Relaxed structures from a DFT study of these cases:
- N on O's site with added F near the interface of amorphous SiO2 on amorphous InGaZnO4 (model 2)
- N on O's site near the interface of amorphous SiO2 on amorphous InGaZnO4 (model 2)

They can include metastable forms and reference structures, such as a clean host or a free molecule. Learned potentials proposed many of the starting structures, and made any amorphous part.

A periodic cell (Ga20In20NO149Si35Zn20, charge +3), relaxed in r2SCAN:
245
Lattice="11 0 0 0 11 0 0 0 26.7144" pbc="T T T"
In 8.3 5.945 0.083
O 1.331 7.103 0.111
In 10.922 9.266 0.074
Zn 8.969 1.318 0.203
O 6.997 1.608 0.15
Zn 10.662 3.622 0.546
O 7.187 4.113 0.558
O 6.572 7.064 0.709
O 6.766 9.626 0.835
Zn 5.858 0.296 0.851
O 9.663 10.73 1.047
Ga 2.498 10.755 1.02
Zn 2.869 7.923 1.084
O 9.793 7.994 1.327
Zn 2.289 2.747 1.614
O 4.191 0.23 1.681
Zn 10.995 6.499 1.709
O 9.553 2.601 1.835
O 3.888 6.526 1.784
O 1.539 9.298 1.765
O 0.92 4.389 1.937
O 1.556 1.045 2.098
O 9.06 5.541 2.107
In 8.427 9.381 2.242
Zn 10.481 0.858 2.463
In 7.861 3.63 2.566
In 5.705 6.801 2.627
O 3.513 3.564 2.746
In 2.757 5.439 3.161
O 1.151 6.933 3.313
Ga 4.529 10.38 3.317
O 6.629 2.17 3.366
O 7.438 7.788 3.445
Ga 1.647 8.752 3.591
O 6.332 10.328 3.564
O 8.859 10.922 3.648
Zn 4.755 2.502 3.714
In 10.986 3.664 3.655
O 6.732 5.225 3.672
O 3.557 8.854 3.655
Ga 8.542 6.186 3.843
Zn 1.846 0.92 4.173
O 0.075 1.729 4.217
O 3.807 0.761 4.306
Ga 7.298 0.804 4.448
O 9.14 4.226 4.386
O 4.301 6.317 4.576
O 0.859 10.113 4.593
O 1.58 4.657 4.926
Zn 6.85 8.952 4.949
O 9.609 6.877 5.132
Zn 10.037 0.242 5.184
Ga 5.692 5.093 5.297
O 4.546 3.618 5.361
Ga 3.791 7.862 5.526
In 0.528 6.482 5.574
O 1.919 8.045 5.628
O 8.584 1.442 5.864
O 5.071 9.14 5.923
O 6.194 0.814 6.032
Ga 2.816 3.659 6.006
O 2.314 1.886 6.107
O 8.127 9.542 6.225
In 4.179 0.311 6.332
In 8.936 3.414 6.321
O 6.408 6.525 6.31
O 6.875 4.024 6.536
Ga 1.014 9.607 6.487
O 10.96 0.112 6.922
O 10.89 3.235 7.065
Ga 0.845 1.672 7.239
Zn 6.034 2.458 7.205
O 2.631 10.213 7.208
Zn 7.812 0.257 7.334
Zn 5.936 8.118 7.425
O 10.737 8.445 7.532
Ga 7.31 5.619 7.631
O 1.147 6.205 7.635
O 3.924 7.324 7.556
Ga 8.888 8.7 7.641
O 3.16 4.215 7.728
O 9.031 4.971 7.857
O 4.654 1.407 8.099
Zn 10.991 4.729 8.248
Ga 2.9 5.95 8.238
O 7.707 7.422 8.456
O 7.271 1.692 8.802
In 3.547 9.22 8.753
O 1.562 1.952 8.91
O 5.593 9.449 8.896
O 8.297 9.984 8.877
Zn 3.414 2.538 9.017
Ga 0.403 7.526 9.082
O 6.946 4.899 9.35
O 10.576 5.972 9.743
O 2.03 8.272 9.671
In 5.753 0.52 9.859
O 9.944 1.177 9.914
Ga 8.787 5.387 9.901
O 2.636 5.878 10.102
Ga 8.434 2.175 10.171
In 6.964 8.388 10.347
Zn 9.569 10.299 10.274
Ga 0.626 1.715 10.417
O 4.238 3.721 10.404
O 10.71 8.707 10.48
O 3.225 10.615 10.483
Ga 5.604 4.959 10.561
N 3.737 1.015 10.693
O 9.159 3.769 10.796
O 5.288 6.817 10.778
Ga 2.651 4.332 11.132
O 8.226 6.617 11.263
Ga 3.548 6.954 11.412
In 1.491 9.553 11.362
O 1.231 3.224 11.475
O 5.884 9.954 11.525
O 7.399 1.486 11.585
O 8.484 9.299 11.681
O 0.784 0.519 11.777
O 3.686 1.221 12.062
Zn 10.522 4.194 12.209
In 9.932 7.742 12.249
O 6.176 4.438 12.263
O 3.136 8.461 12.3
O 3.201 5.398 12.595
O 0.076 5.987 12.667
In 4.192 10.23 12.823
In 7.422 10.687 12.795
Zn 7.297 2.867 12.918
In 7.477 5.856 13.095
O 0.478 8.965 13.204
In 1.6 1.718 13.302
O 8.64 4.173 13.716
In 4.601 4.373 13.848
O 10.911 3.045 13.929
Zn 1.388 6.043 13.929
O 2.389 10.732 13.886
O 8.695 7.256 13.967
O 5.704 10.97 14.112
O 8.74 0.268 14.179
O 5.866 2.634 14.219
O 5.731 6.162 14.29
O 2.855 3.061 14.365
Si 1.174 9.784 14.439
Si 9.733 3.66 14.883
Si 5.653 1.267 15.107
O 0.173 10.906 15.059
O 2.433 6.244 15.384
O 4.243 8.142 15.373
Si 9.592 10.658 15.384
Si 5.562 7.225 15.543
Si 8.432 7.826 15.475
O 6.848 8.207 15.534
O 1.673 8.781 15.575
O 9.421 9.063 15.61
O 4.208 1.364 15.841
O 8.864 2.691 15.812
Si 3.331 2.715 15.897
O 10.289 4.841 15.884
Si 2.779 7.688 16.005
O 4.337 4.017 16.142
O 6.757 1.157 16.252
O 8.665 6.713 16.596
O 9.18 0.321 16.793
Si 8.205 1.592 16.803
O 2.15 2.562 16.939
O 5.454 6.302 16.863
Si 9.682 5.614 17.216
Si 5.029 4.845 17.407
O 2.909 7.731 17.597
O 6.319 4.045 17.898
O 0.443 1.071 18.232
O 8.858 4.633 18.173
O 10.753 6.369 18.153
O 8.053 2.161 18.293
Si 1.717 2.069 18.423
O 3.902 4.926 18.535
Si 7.682 3.675 18.705
O 2.918 1.27 19.187
O 1.283 3.391 19.226
Si 2.797 8.101 19.162
O 9.905 9.952 19.28
O 3.226 9.63 19.441
Si 10.824 0.28 19.509
Si 0.048 6.787 19.712
O 1.3 7.798 19.671
O 3.775 7.13 19.993
Si 3.961 5.537 20.051
Si 2.711 10.975 20.176
O 7.511 3.79 20.293
O 9.942 1.331 20.383
O 1.12 10.856 20.403
O 9.873 7.623 20.462
Si 1.347 4.174 20.637
O 5.42 5.301 20.627
O 0.321 5.426 20.561
Si 9.407 9.162 20.64
O 2.83 4.771 20.901
O 7.816 9.172 20.995
Si 6.545 4.473 21.397
O 3.412 0.196 21.612
Si 9.438 0.764 21.818
O 1.055 3.082 21.799
O 7.821 0.67 21.924
O 9.954 10.176 21.852
O 5.81 3.31 22.248
O 5.671 10.04 22.172
Si 7.269 10.146 22.194
O 7.338 5.529 22.292
Si 4.416 10.815 22.813
O 10.048 1.744 22.948
Si 0.482 2.468 23.163
O 9.607 5.086 23.445
O 8.813 7.495 23.383
Si 8.243 5.976 23.535
O 4.976 1.144 23.558
Si 5.314 2.715 23.638
O 7.814 9.829 23.703
O 1.367 1.371 24.002
O 3.721 9.88 23.952
O 3.925 3.417 24.176
O 0.508 3.648 24.275
O 0.899 6.182 24.402
Si 8.833 8.766 24.379
Si 10.758 5.041 24.539
O 6.468 3.014 24.755
O 7.507 5.751 24.929
O 3.163 7.442 24.913
O 10.26 9.295 24.863
Si 3.942 8.848 25.167
O 5.535 8.559 25.35
Si 2.046 6.434 25.506
Si 1.122 1.41 25.606
Si 3.45 3.583 25.7
O 8.112 8.266 25.79
O 2.764 5.02 25.952
O 10.187 5.085 26.095
O 10.7 1.973 26.156
O 2.327 2.451 26.248
O 1.384 10.946 26.244
Si 6.354 3.057 26.366
Si 6.656 8.397 26.481
O 3.478 9.381 26.63
O 4.738 3.232 26.664

A periodic cell (Ga20In20NO149Si35Zn20, charge +7), relaxed in r2SCAN:
245
Lattice="11 0 0 0 11 0 0 0 26.7144" pbc="T T T"
In 8.374 5.897 0.02
O 1.392 7.096 0.052
O 7.347 3.987 0.493
Zn 10.644 3.569 0.555
Zn 5.832 0.232 0.722
O 6.677 7.021 0.677
O 9.647 10.606 0.706
O 6.742 9.558 0.864
Ga 2.564 10.723 1.002
Zn 2.905 7.909 1.065
O 9.935 7.901 1.204
Zn 2.301 2.818 1.517
O 4.226 0.267 1.723
Zn 0.11 6.413 1.67
O 3.976 6.568 1.781
O 1.59 9.305 1.77
Zn 10.53 0.817 1.939
O 0.981 4.439 1.914
In 8.574 9.265 2.031
O 1.522 1.08 2.057
O 9.805 2.652 2.105
O 9.104 5.561 2.096
In 7.996 3.729 2.537
In 5.809 6.877 2.582
O 3.494 3.544 2.744
In 2.838 5.47 3.13
O 6.688 2.24 3.164
O 1.236 6.952 3.303
O 9.124 10.943 3.316
O 7.537 7.896 3.413
Ga 4.605 10.492 3.38
Zn 4.853 2.614 3.641
In 0.089 3.611 3.648
O 6.839 5.316 3.641
Ga 1.654 8.784 3.591
O 3.584 8.992 3.709
O 6.403 10.483 3.729
Ga 8.655 6.249 3.847
Ga 7.613 0.87 3.949
Zn 1.938 0.922 3.986
O 3.868 0.88 4.405
O 9.303 4.326 4.457
O 4.394 6.442 4.536
O 0.887 10.206 4.58
O 0.529 1.961 4.765
Zn 10.251 0.449 4.871
O 1.721 4.704 4.928
Zn 7.014 9.024 4.971
O 9.715 7.033 5.089
Ga 5.779 5.256 5.233
O 4.685 3.711 5.307
Ga 3.823 8.011 5.442
O 8.467 1.517 5.481
In 0.603 6.472 5.537
O 1.891 8.15 5.614
O 5.097 9.367 5.939
Ga 2.98 3.827 5.994
O 6.545 6.742 6.219
O 8.254 9.687 6.249
In 4.106 0.318 6.4
In 9.041 3.458 6.369
O 6.999 4.235 6.398
Ga 0.919 9.66 6.479
O 2.705 2.079 6.694
O 10.832 0.242 6.873
Zn 6.372 2.665 7.141
Zn 8.669 0.452 7.192
Ga 0.9 1.718 7.25
O 10.934 3.267 7.247
O 3.959 7.461 7.325
O 2.497 10.305 7.319
Zn 5.921 8.191 7.396
Ga 7.393 5.788 7.545
O 5.626 1.054 7.588
O 1.167 6.219 7.608
O 3.358 4.505 7.691
O 10.716 8.614 7.711
Ga 8.842 8.792 7.704
O 9.099 5.184 7.873
O 8.166 2.204 8.091
Zn 0.022 4.825 8.315
Ga 2.978 6.215 8.295
O 7.73 7.553 8.54
Zn 3.202 2.784 8.629
In 3.447 9.085 8.678
O 8.273 10.272 8.884
O 1.575 1.834 9.05
O 5.503 9.232 9.016
Ga 0.401 7.558 9.142
O 6.883 4.954 9.181
In 6.356 0.207 9.453
O 2.221 7.653 9.507
O 4.204 0.899 9.626
Ga 8.752 5.511 9.845
Ga 8.636 2.35 9.861
O 10.615 6.036 9.86
O 4.249 6.141 9.87
O 10.006 1.164 10.112
Ga 5.418 4.721 10.21
O 4.006 3.458 10.276
Zn 9.619 10.297 10.336
O 2.87 10.428 10.405
N 3.577 0.489 10.628
Ga 0.651 1.718 10.583
In 6.896 8.378 10.571
O 10.916 8.808 10.617
O 9.152 3.886 10.722
O 7.267 1.601 10.892
O 8.175 6.69 11.208
O 5.853 10.224 11.442
Ga 2.776 3.943 11.467
Ga 3.915 6.897 11.5
O 1.127 3.26 11.615
O 3.611 0.999 11.717
O 8.461 9.422 11.689
O 5.961 4.564 11.943
In 1.441 9.56 11.857
O 0.878 0.605 12.029
Zn 10.432 4.42 12.097
O 5.594 7.539 12.09
O 3.085 8.336 12.171
In 9.763 7.79 12.316
O 3.129 5.417 12.441
Zn 7.042 3.095 12.492
In 7.39 0.07 12.62
O 10.865 6.097 12.847
In 6.987 6.08 12.972
In 4.524 9.474 13.114
O 0.352 8.823 13.536
O 6.335 1.773 13.636
O 8.268 4.42 13.56
In 0.928 1.792 13.714
O 9.036 0.579 13.754
O 2.53 10.294 13.841
O 10.543 3.299 13.936
O 8.386 7.335 13.957
O 5.874 10.413 14.3
O 2.571 3.05 14.406
In 3.534 5.117 14.441
O 5.409 6.08 14.483
Zn 0.38 6.089 14.618
Si 1.228 9.709 14.602
Si 9.267 3.92 14.752
Si 5.806 0.936 14.923
O 0.28 0.038 14.951
Si 9.585 10.915 15.098
O 9.086 9.403 15.305
O 4.305 1.33 15.395
O 2.105 6.312 15.44
Si 8.257 8.037 15.422
O 4.059 8.026 15.516
O 8.415 3.01 15.726
O 9.997 5.095 15.749
O 6.662 8.14 15.716
Si 3.334 2.528 15.794
Si 5.426 7.139 15.751
O 1.524 8.849 15.922
O 6.733 1.073 16.225
O 4.184 3.934 16.155
Si 2.606 7.698 16.237
O 9.314 0.697 16.463
O 8.859 7.182 16.631
Si 8.124 1.744 16.7
O 2.253 2.189 16.894
O 5.314 6.18 17.033
Si 9.496 5.832 17.22
Si 4.88 4.696 17.517
O 2.824 7.551 17.782
O 6.114 3.81 17.959
O 8.461 4.884 17.96
O 0.46 0.87 18.227
O 8.128 2.257 18.21
O 10.706 6.239 18.181
Si 1.741 1.854 18.419
O 3.727 4.801 18.599
Si 7.586 3.71 18.66
O 1.312 3.225 19.15
O 2.93 1.09 19.215
O 9.88 9.805 19.263
Si 2.721 7.957 19.366
Si 10.809 0.125 19.522
O 3.199 9.468 19.595
Si 10.972 6.637 19.771
O 1.205 7.669 19.797
Si 3.873 5.366 20.143
O 7.574 3.835 20.246
O 3.676 6.956 20.165
Si 2.681 10.854 20.262
O 9.918 1.204 20.353
O 0.262 5.23 20.524
O 9.761 7.466 20.46
O 1.087 10.731 20.451
Si 1.296 3.977 20.594
O 5.378 5.146 20.587
Si 9.332 9.028 20.62
O 2.762 4.561 20.973
O 7.74 9.069 20.963
Si 6.565 4.423 21.375
O 3.362 0.17 21.684
O 0.953 2.873 21.723
O 7.763 0.588 21.839
Si 9.383 0.645 21.778
O 9.88 10.049 21.825
Si 7.208 10.074 22.141
O 5.888 3.208 22.194
O 5.613 9.96 22.154
O 7.308 5.503 22.282
Si 4.411 10.78 22.836
O 9.984 1.583 22.96
Si 0.418 2.329 23.124
O 8.795 7.489 23.331
O 9.614 5.09 23.43
Si 8.241 5.968 23.499
O 5.033 1.087 23.572
Si 5.383 2.657 23.594
O 7.776 9.823 23.669
O 1.341 1.276 23.984
O 3.719 9.875 23.997
O 3.999 3.378 24.141
O 0.448 3.532 24.215
Si 8.832 8.771 24.302
O 0.967 6.066 24.383
Si 10.782 4.964 24.495
O 6.552 2.996 24.691
O 10.274 9.326 24.733
O 7.516 5.77 24.909
O 3.209 7.413 24.904
Si 3.985 8.815 25.164
O 5.574 8.515 25.329
Si 2.118 6.368 25.466
Si 1.16 1.367 25.58
Si 3.537 3.539 25.662
O 8.167 8.316 25.767
O 2.855 4.976 25.955
O 10.237 5.006 26.072
O 10.716 1.887 26.193
O 2.365 2.425 26.21
O 1.439 10.913 26.246
Zn 8.925 0.987 26.31
Si 6.447 2.983 26.297
Si 6.701 8.357 26.444
O 4.827 3.157 26.628
In 0.047 9.116 26.596
O 3.564 9.37 26.648
O 7.054 1.473 26.699

A periodic cell (Ga20In20NO149Si35Zn20, charge +5), relaxed in r2SCAN:
245
Lattice="11 0 0 0 11 0 0 0 26.7144" pbc="T T T"
O 7.079 1.472 0.007
In 8.387 5.902 0.025
O 1.414 7.102 0.074
O 7.368 3.987 0.482
Zn 10.652 3.574 0.602
O 6.689 7.038 0.679
O 9.693 10.613 0.767
Zn 5.89 0.267 0.863
O 6.803 9.582 0.872
Ga 2.584 10.733 1.048
Zn 2.908 7.924 1.112
O 9.95 7.9 1.216
Zn 2.269 2.819 1.578
Zn 0.116 6.408 1.717
O 4.246 0.244 1.788
O 4.008 6.59 1.79
O 1.591 9.312 1.788
O 0.964 4.408 1.961
Zn 10.556 0.778 2.084
O 1.546 1.071 2.116
O 9.813 2.611 2.114
O 9.129 5.544 2.062
In 8.607 9.258 2.08
In 8.006 3.7 2.538
In 5.835 6.898 2.599
O 3.549 3.583 2.676
O 6.692 2.162 3.06
In 2.888 5.489 3.162
O 1.274 6.943 3.289
O 7.593 7.872 3.426
O 9.155 10.915 3.382
Ga 4.618 10.481 3.474
Zn 4.876 2.608 3.595
O 6.851 5.319 3.606
Ga 1.644 8.759 3.628
In 0.086 3.598 3.725
O 3.565 8.998 3.74
O 6.436 10.425 3.707
Ga 8.682 6.194 3.839
Ga 7.608 0.842 3.951
Zn 1.94 0.842 4.058
O 9.23 4.266 4.386
O 3.893 0.893 4.458
O 4.424 6.498 4.567
O 0.875 10.177 4.59
O 0.512 1.901 4.797
O 1.767 4.713 4.914
Zn 7.029 8.934 5.018
Zn 10.135 0.348 5.087
O 9.778 6.934 5.074
O 4.737 3.768 5.173
Ga 5.837 5.305 5.242
O 8.405 1.491 5.498
Ga 3.828 8.063 5.498
O 1.891 8.13 5.647
In 0.635 6.428 5.669
Ga 3.082 3.83 5.923
O 5.114 9.44 5.924
O 6.584 6.844 6.196
O 8.194 9.772 6.283
In 8.93 3.458 6.364
O 7.04 4.33 6.368
In 4.185 0.417 6.499
Ga 0.985 9.695 6.531
O 2.711 2.12 6.649
O 10.927 3.546 6.844
O 10.974 0.273 6.904
Ga 0.818 1.92 6.962
Zn 7.873 0.544 7.218
O 2.591 10.317 7.328
O 3.955 7.574 7.392
Zn 5.918 8.29 7.424
O 5.795 1.206 7.611
O 3.529 4.513 7.569
Ga 7.399 5.888 7.603
O 10.699 8.566 7.648
Zn 6.306 3.122 7.744
O 1.303 6.205 7.737
Ga 8.85 8.971 7.792
O 8.169 2.342 8.131
O 9.054 5.24 8.076
Ga 3.134 6.162 8.238
Zn 0.34 4.517 8.467
O 7.658 7.659 8.508
Zn 3.161 2.812 8.61
O 6.409 4.788 8.828
In 3.452 9.214 8.843
O 1.219 2.554 8.868
O 5.487 9.363 9.013
O 8.134 10.327 8.959
Ga 0.394 7.471 9.085
O 3.925 1.058 9.496
In 6.031 0.376 9.667
O 2.024 8.094 9.733
O 10.125 1.089 9.918
Ga 8.745 2.261 9.876
Ga 9.092 5.45 9.928
O 10.927 5.832 9.897
O 4.065 6.295 9.872
O 3.94 3.61 10.169
Ga 5.277 4.86 10.217
Ga 0.824 1.592 10.432
Zn 9.541 10.335 10.414
In 6.918 8.408 10.496
O 10.601 8.618 10.508
N 3.04 0.871 10.559
O 9.257 3.793 10.775
O 3.086 10.477 10.765
O 7.358 1.567 10.945
O 8.28 6.602 11.118
In 1.377 9.294 11.482
O 5.815 10.252 11.46
Ga 3.882 6.895 11.623
O 1.234 3 11.72
Ga 3.049 3.415 11.711
O 0.676 0.326 11.821
O 3.552 1.422 11.767
O 6.053 4.464 11.822
O 5.693 7.29 11.786
O 8.39 9.389 11.755
Zn 10.67 4.255 12.112
In 9.738 7.73 12.322
Zn 7.123 3.01 12.445
O 3.249 5.193 12.396
O 3.096 8.332 12.385
In 7.313 10.981 12.71
O 10.852 6.006 12.847
In 4.172 10.117 12.809
In 7.016 5.979 12.868
O 0.4 8.828 13.331
In 1.027 1.575 13.498
O 6.252 1.811 13.65
O 8.261 4.293 13.617
O 8.855 0.498 13.91
O 10.589 3.122 13.915
O 8.365 7.221 13.922
O 2.373 10.655 13.853
O 5.668 10.45 14.236
O 2.605 3.028 14.337
In 3.562 5.124 14.396
O 5.425 6.121 14.4
Si 1.162 9.736 14.445
Zn 0.408 5.958 14.594
Si 9.324 3.759 14.731
Si 5.742 0.942 14.918
O 0.161 10.968 14.921
Si 9.522 10.784 15.165
O 9.178 9.214 15.296
O 2.11 6.27 15.413
Si 8.248 7.911 15.389
O 4.271 1.333 15.478
O 4.051 8.022 15.532
O 10.055 4.962 15.743
Si 5.425 7.168 15.672
O 6.674 8.162 15.677
O 1.527 8.83 15.719
Si 3.301 2.555 15.758
O 8.554 2.85 15.782
O 4.182 3.95 16.121
Si 2.582 7.696 16.146
O 6.699 1.021 16.205
O 9.21 0.454 16.588
O 8.755 6.983 16.593
Si 8.106 1.612 16.723
O 2.223 2.272 16.884
O 5.34 6.188 16.959
Si 9.524 5.707 17.187
Si 4.91 4.712 17.45
O 2.682 7.582 17.714
O 6.15 3.834 17.899
O 8.586 4.722 18.005
O 0.455 0.905 18.214
O 8.041 2.137 18.236
O 10.696 6.242 18.15
Si 1.74 1.891 18.393
Si 7.584 3.627 18.646
O 3.783 4.801 18.57
O 2.925 1.116 19.194
O 1.309 3.246 19.155
Si 2.685 7.971 19.291
O 9.891 9.823 19.258
Si 10.809 0.153 19.504
O 3.16 9.485 19.525
Si 10.955 6.633 19.74
O 1.199 7.652 19.812
Si 3.894 5.405 20.093
O 3.701 6.996 20.051
O 7.514 3.78 20.233
Si 2.68 10.866 20.225
O 9.919 1.22 20.35
O 9.751 7.477 20.433
O 1.087 10.764 20.438
O 0.232 5.231 20.514
Si 1.301 4.008 20.588
O 5.377 5.2 20.618
Si 9.347 9.042 20.61
O 2.758 4.636 20.929
O 7.758 9.092 20.968
Si 6.555 4.423 21.37
O 3.383 0.131 21.649
O 1.007 2.901 21.734
Si 9.414 0.656 21.784
O 9.905 10.058 21.818
O 7.794 0.602 21.872
O 5.853 3.235 22.208
O 5.646 9.969 22.181
Si 7.24 10.084 22.165
O 7.362 5.47 22.264
Si 4.414 10.772 22.83
O 10.037 1.595 22.95
Si 0.468 2.342 23.132
O 8.811 7.482 23.327
O 9.662 5.096 23.433
Si 8.275 5.952 23.494
O 5.003 1.1 23.552
Si 5.367 2.665 23.608
O 7.822 9.817 23.679
O 1.377 1.287 24.005
O 3.729 9.867 23.996
O 3.996 3.387 24.174
O 0.495 3.545 24.218
Si 8.867 8.754 24.316
O 1.002 6.071 24.407
Si 10.818 4.967 24.516
O 6.553 2.972 24.694
O 10.314 9.28 24.758
O 7.547 5.747 24.898
O 3.243 7.416 24.926
Si 4.001 8.83 25.19
O 5.595 8.556 25.351
Si 2.146 6.379 25.499
Si 1.179 1.383 25.605
Si 3.55 3.543 25.705
O 8.184 8.296 25.766
O 2.883 4.987 25.99
O 10.256 4.996 26.078
O 10.732 1.913 26.186
O 2.375 2.438 26.242
Si 6.467 2.972 26.304
O 1.462 10.935 26.28
Zn 8.968 1.031 26.432
Si 6.728 8.382 26.462
O 4.852 3.149 26.643
In 0.076 9.129 26.64
O 3.562 9.379 26.664

A periodic cell (Ga20In20NO149Si35Zn20, charge +4, net moment 1 μB), relaxed in r2SCAN:
245
Lattice="11 0 0 0 11 0 0 0 26.7144" pbc="T T T"
In 10.926 9.251 0.034
In 8.336 5.985 0.098
O 1.326 7.09 0.09
Zn 8.973 1.31 0.197
O 7.011 1.633 0.194
Zn 10.689 3.615 0.523
O 7.197 4.143 0.577
O 6.586 7.078 0.701
O 6.769 9.64 0.814
Zn 5.861 0.306 0.867
Ga 2.502 10.727 0.998
Zn 2.866 7.894 1.078
O 9.678 10.723 1.056
O 9.768 7.95 1.248
Zn 2.353 2.719 1.59
O 4.178 0.249 1.672
Zn 0.01 6.492 1.678
O 3.884 6.481 1.748
O 1.51 9.281 1.739
O 9.587 2.61 1.863
O 0.964 4.367 1.91
O 1.575 1.031 2.079
O 9.095 5.53 2.142
In 8.439 9.36 2.197
Zn 10.547 0.852 2.414
In 7.874 3.639 2.565
In 5.703 6.764 2.592
O 3.535 3.529 2.774
In 2.755 5.404 3.129
O 1.151 6.91 3.292
Ga 4.499 10.386 3.304
O 6.649 2.198 3.411
O 7.443 7.782 3.406
O 6.307 10.362 3.51
In 10.966 3.658 3.594
Ga 1.645 8.735 3.563
O 3.55 8.837 3.591
O 6.754 5.223 3.673
O 8.843 10.83 3.701
Zn 4.771 2.505 3.774
Ga 8.552 6.193 3.865
Zn 1.868 0.929 4.153
O 0.109 1.731 4.194
O 3.797 0.761 4.33
Ga 7.304 0.79 4.43
O 9.173 4.232 4.437
O 4.329 6.302 4.52
O 0.88 10.112 4.569
Zn 6.834 8.975 4.832
O 1.583 4.617 4.911
Zn 10.098 0.282 5.134
O 9.619 6.923 5.137
Ga 5.702 5.112 5.291
O 4.546 3.627 5.443
In 0.538 6.443 5.532
Ga 3.806 7.828 5.49
O 1.921 8.025 5.595
O 5.033 9.174 5.843
O 8.599 1.396 5.858
O 6.19 0.796 6.017
Ga 2.794 3.687 6.057
O 2.335 1.895 6.215
In 4.176 0.262 6.344
In 8.939 3.378 6.344
O 6.457 6.539 6.285
O 7.843 9.378 6.404
Ga 1.03 9.58 6.445
O 6.893 4.018 6.528
O 10.955 0.062 6.904
Zn 6.01 2.449 7.113
O 10.834 3.122 7.2
O 2.625 10.158 7.225
Zn 7.843 0.224 7.308
Ga 0.853 1.595 7.321
Zn 6.126 8.267 7.288
O 4.008 7.255 7.397
Ga 7.257 5.608 7.643
O 1.143 6.097 7.554
O 10.764 8.428 7.562
Ga 8.922 8.626 7.669
O 3.121 4.265 7.807
O 8.98 4.934 7.931
O 4.696 1.389 8.121
Zn 10.997 4.689 8.252
Ga 2.913 6.064 8.303
O 7.79 7.353 8.515
In 3.546 8.988 8.643
O 7.328 1.646 8.752
Zn 3.372 2.564 8.85
O 5.586 9.372 8.894
O 8.37 9.938 8.921
O 1.617 1.786 8.995
Ga 0.437 7.478 9.071
O 6.778 4.958 9.359
O 2.246 7.592 9.45
In 5.836 0.428 9.746
Ga 8.793 5.435 9.839
O 10.647 5.944 9.752
O 9.997 1.193 10.004
Ga 8.465 2.19 10.13
O 3.742 5.694 10.173
Zn 9.73 10.284 10.229
O 2.949 10.423 10.175
Ga 5.395 4.602 10.432
In 7.079 8.437 10.365
Ga 0.655 1.803 10.516
O 0.016 8.776 10.506
N 3.756 0.472 10.608
O 4.135 3.213 10.556
O 9.114 3.811 10.745
Ga 2.755 4.276 11.209
O 8.402 6.682 11.18
O 1.156 3.429 11.349
O 7.344 1.601 11.512
O 5.759 7.146 11.517
O 5.976 10.069 11.5
In 1.574 9.664 11.622
Ga 3.955 6.906 11.682
O 8.646 9.383 11.687
O 0.83 0.658 11.943
O 3.644 0.668 11.874
Zn 10.473 4.334 12.111
O 6.011 4.43 12.187
In 9.969 7.763 12.269
O 3.234 8.46 12.277
O 3.196 5.379 12.675
O 0.102 6.049 12.693
In 7.531 10.83 12.696
In 7.195 6.097 12.826
Zn 7.294 2.999 12.854
In 4.364 10.009 13.106
O 0.519 8.929 13.337
O 8.505 4.388 13.61
In 1.205 1.673 13.701
O 10.762 3.211 13.929
In 4.593 4.307 13.898
O 8.554 7.315 13.876
O 8.834 0.624 14.018
Zn 1.3 6.058 14.045
O 2.451 10.639 13.964
O 5.868 2.611 14.189
O 5.852 10.955 14.167
O 5.615 6.136 14.303
O 2.771 2.924 14.382
Si 1.208 9.77 14.553
Si 9.546 3.894 14.808
O 0.201 0.026 14.971
Si 5.707 1.278 15.132
Si 9.555 10.881 15.237
Si 8.332 7.97 15.347
O 9.213 9.314 15.317
O 4.146 8.149 15.365
O 2.314 6.287 15.507
Si 5.472 7.208 15.54
O 6.726 8.226 15.481
O 8.689 2.92 15.746
O 4.247 1.323 15.841
O 10.153 5.045 15.809
O 1.586 8.844 15.787
Si 3.31 2.632 15.91
O 4.26 3.983 16.143
Si 2.712 7.715 16.12
O 6.783 1.217 16.303
O 8.748 7.054 16.581
O 9.26 0.547 16.662
Si 8.22 1.768 16.777
O 2.128 2.45 16.94
O 5.38 6.288 16.86
Si 9.606 5.819 17.172
Si 4.945 4.835 17.42
O 2.966 7.764 17.687
O 6.215 4.012 17.923
O 8.659 4.889 18.066
O 10.742 6.405 18.147
O 0.432 1.016 18.256
O 8.153 2.329 18.269
Si 1.694 2.022 18.452
O 3.82 4.946 18.544
Si 7.644 3.806 18.683
O 2.899 1.251 19.227
O 1.255 3.368 19.208
Si 2.794 8.101 19.26
O 9.878 9.934 19.282
Si 10.802 0.25 19.543
O 3.228 9.621 19.557
Si 0.022 6.787 19.719
O 1.28 7.793 19.706
Si 3.912 5.507 20.085
O 3.744 7.103 20.085
Si 2.688 10.979 20.248
O 7.542 3.894 20.276
O 9.913 1.313 20.391
O 0.281 5.404 20.535
O 9.837 7.608 20.466
O 1.095 10.844 20.45
Si 1.298 4.146 20.628
O 5.373 5.24 20.632
Si 9.362 9.144 20.641
O 2.779 4.729 20.917
O 7.769 9.158 20.98
Si 6.547 4.489 21.409
O 3.378 0.252 21.677
Si 9.393 0.749 21.821
O 0.984 3.054 21.78
O 7.775 0.66 21.901
O 9.905 10.158 21.852
O 5.624 10.032 22.159
Si 7.221 10.137 22.176
O 5.882 3.282 22.255
O 7.288 5.572 22.315
Si 4.406 10.832 22.844
O 10.001 1.718 22.962
Si 0.436 2.448 23.158
O 9.58 5.09 23.439
O 8.817 7.508 23.377
Si 8.228 5.997 23.544
O 5.021 1.135 23.589
Si 5.363 2.708 23.647
O 7.773 9.83 23.683
O 1.343 1.363 23.987
O 3.706 9.902 23.982
O 3.965 3.416 24.163
O 0.471 3.632 24.265
O 0.887 6.17 24.382
Si 8.817 8.79 24.357
Si 10.739 5.035 24.525
O 6.502 3.02 24.778
O 10.238 9.345 24.838
O 3.147 7.445 24.896
O 7.517 5.777 24.953
Si 3.935 8.841 25.168
O 5.525 8.546 25.338
Si 2.039 6.423 25.48
Si 1.13 1.399 25.593
Si 3.466 3.581 25.678
O 8.108 8.294 25.772
O 2.762 5.01 25.919
O 10.19 5.08 26.092
O 10.713 1.956 26.173
O 2.346 2.439 26.224
O 1.393 10.932 26.224
Si 6.369 3.079 26.385
Si 6.653 8.406 26.463
O 3.485 9.357 26.645
O 4.746 3.248 26.665
